First-principles data

The Sn_Hf defect (site 3 of 5) in hafnium indium nitride (Hf₄InN) [P2/m, monoclinic] (6.25% Sn substitution) was studied in DFT-PBEsol (remark: doubtful: the average over energy may be far from the value at the Fermi level itself, and can even change the other way), where its density of states within about 0.4 eV of the Fermi level equals 0.603 states/eV per atom.

The Pb_Al defect (site 1 of 3) in intermetallic Ni₄AuAl₃ [P4/mmm, tetragonal] (sublattice concentration 1/12) was studied in DFT-PBEsol, where its density of states within about 0.4 eV of the Fermi level equals 0.491 states/eV per atom.

Sc2RhPd [P4/mmm] was studied in vdW-DF-cx (remark: doubtful: it includes the strain energy of another functional's geometry), where its formation energy equals -0.98 eV per atom.

Ag₂CdSiS₃Se (010) [Cm, monoclinic] (15.7 Å thick) was studied in DFT-PBEsol, where its surface energy equals 0.41 J/m².

Within DFT-r2SCAN, the Sc_Nb defect (8-fold site) in γ-Nb₅Si₃ (sublattice concentration 1/20) is found to have a lattice constant a of 7.563 Å, a lattice constant c of 5.267 Å, a mean distance from the doped site to its 8 nearest neighbours of 2.683 Å and a change in volume per atom of 0.472 %.

The neutral Ga_Pd defect in intermetallic Y₂Pt₃PdGa₂ [P3m1, trigonal] (32-site supercell) was studied in r2SCAN+SOC, where its density of states within about 0.4 eV of the Fermi level equals 0.445 states/eV per atom.

Within DFT-PBEsol, intermetallic W₃Mo₂Ni (010) [Amm2, orthorhombic] (9.7 Å thick) is found to have a surface energy of 3.39 J/m².

Within DFT-HSE06, the (100) surface of tantalum aluminum oxide (Ta₂AlO₆) [P4₂/mnm, tetragonal] (4.6 Å thick) (remark: doubtful) is found to have a work function of 3.88 eV.

Measurements on undoped WSe2 (P63/mmc) find a band gap of 1.2 eV (indirect). Within r2SCAN+rVV10, the Pt_W defect in 2H-WSe₂ (sublattice concentration 1/8) is found to have a calculated widest gap near the Fermi level of 0.354 eV and a calculated gap between filled and empty levels of 0.354 eV.

The (101) surface of Hf4GeSi [P4/mcc] (4.1 Å film) was studied in DFT-HSE06, where its work function equals 3.67 eV.

A 2D sheet of VSn₃SSe₇ [Pm, monoclinic] (1 monolayer) was studied in r2SCAN+D3(BJ), where its net magnetic moment equals 0.08 μB per atom.

Within MGGAC, the neutral V_La defect in lanthanum manganese gallium sulfide (La₃MnGaS₇) [P6₃, hexagonal] (24-site supercell) (remark: not the ground state) is found to have a net spin moment of the cell of 6.996 μB and a largest spin moment on one atom of 3.860 μB.